DFT results

the Li–Lu pair (neutral atoms, isolated) (lowest electronic state found, classical scattering by the repulsive part of the potential, by centre-of-mass energy) was studied in scalar-relativistic PBE0 (remark: not checked against measurements), where its transport cross section at 100 eV equals 2.13 Å², its transport cross section at 300 eV equals 1.11 Å², its transport cross section at 1000 eV equals 0.501 Å² and its transport cross section at 3000 eV equals 0.213 Å².

Within ωB97M-V//r²SCAN+rVV10, the reaction Hf(NMe2)4 → HfC4H12N2* + C2H6N* + C2H6N* (Hf(NMe2)4 = tetrakis(dimethylamido)hafnium) at a full inhibitor layer of butanethiol (bound by BuSH → C4H9S* + H*; 0.7 per nm²) on amorphous SiO2 after drying, with exposed, strained Si and a free OH coverage of 1.4 per nm² (1.45 nm² cell) (remark: not checked against measurements; one patch of a glass that a learned potential made; the slab has a lower form) is found to have a reaction energy with the products still adsorbed, referenced to the separated reactants of -2.28 eV.

LaAuAl (#62) (r2SCAN structure, axes b < c < a) was studied in r²SCAN + spin-orbit coupling, where its mean Fermi velocity vF equals 3.09 ×10⁵ m/s.

The reaction OH* + pyrrole → NC4H4* + H2O on a-HfO2 slab with 6.7 surface OH per nm² (1.19 nm² cell) was studied in rev-vdW-DF2//r²SCAN+rVV10 (remark: not checked against measurements; one patch of a glass that a learned potential made), where its reaction energy with the products still adsorbed, referenced to the separated reactants equals -0.22 eV, its ΔE_rxn (separated reactants → separated products) equals 0.73 eV, its overall reaction energy, separated reactants to separated products (annealed surface) equals 0.26 eV and its product desorption energy equals 0.95 eV.